amorphous Ga-Zn oxide (Ga:Zn = 5:1), O atom (bonded to 3 Ga; 2.91 Å from the defect) at an O vacancy holding two H (charge 0; as two H on metals; the missing O was bonded to 3 Ga; nearest metals Ga at 1.8 Å, Ga at 2.1 Å, Ga at 2.2 Å, Ga at 3.1 Å and Zn at 3.4 Å) by LAK on r2SCAN geometries (remark: such values missed their lab check; a learned potential made the glass) => quadrupole coupling C_Q of ¹⁷O 4.47 MHz
Al solute atom at the [1-10]-axis Σ3 symmetric tilt CSL boundary on the (111) plane of bcc W, A = 0.70 nm² per solute by r2SCAN meta-GGA (remark: only its sign was checked against measurements) => Rice-Wang change in the work of separation per solute atom (negative if embrittling) (solute left where the cleavage finds it) -0.98 eV, change in the work of separation per area (solute left where the cleavage finds it) -0.23 J/m²
hafnon (HfSiO4), Co_Hf defect, charge -2, spin 3/2, about Cs symmetry, nucleus: O with 1 Si at 1.60 Å and 1 Hf at 2.04 Å, 2.39 Å from the atom with the most spin by HSE06 hybrid DFT => isotropic ¹⁷O hyperfine coupling a -6.70 MHz, axial ¹⁷O hyperfine coupling b (A∥ = a + 2b) -1.88 MHz, quadrupole coupling eQVzz/h of ¹⁷O -3.38 MHz, field-gradient asymmetry η 0.22, net spin on the atom (in its Voronoi cell) 0.023 electrons, net s spin on the atom (in its PAW sphere) 0.002 electrons
near-interface V_O–H defect in the o-Hf0.5Zr0.5O2(100)/a-Al2O3 stack, at a depth of 0.0 Å in amorphous Al2O3 from interface 1 by HSE06 hybrid DFT (remark: one site in one model; this method missed its lab check) => isotropic Zr-91 hyperfine coupling of the atom with the most spin (charge state 0) 91.4 MHz